First-principles data

When a complex of an interstitial Cl atom and Ge at a substitutional site in diamond cubic silicon (Fd-3m) (charge state +1, C1 symmetry) is calculated with DFT-r2SCAN (remark: may depend on the cell's size and k-points), the average distance between the defect Cl atom and 2 neighboring Si atoms is 2.139 angstrom and the total magnetic moment (spin contribution) is 0 μ_B.